Formula	System	Functional	Remark	Result
amorphous In-Ga-Zn oxide (In:Ga:Zn = 10:1:1)	O atom (bonded to 3 In and 1 Ga; 2.71 Å from the defect) at an O vacancy holding two H (charge 0; as two H on metals; the missing O was bonded to 3 In and 1 Ga; nearest metals Ga at 1.8 Å, In at 2.3 Å, In at 2.4 Å, In at 2.5 Å and In at 3.6 Å)	HSE06 on r2SCAN geometries	such values missed their lab check; a learned potential made the glass; includes a lasting rearrangement of the glass	quadrupole coupling C_Q of ¹⁷O -2.86 MHz
gallium zinc oxide (amorphous, 2 Ga per 1 Zn)	O atom (bonded to 3 Ga at 1.84 to 1.93 Å) (the lower in coupling of 2 such), sample 5, generated by quenching, no defect introduced	r²SCAN	such values missed their lab check; a learned potential made the glass	quadrupole coupling C_Q of ¹⁷O 5.31 MHz; field-gradient asymmetry η 0.13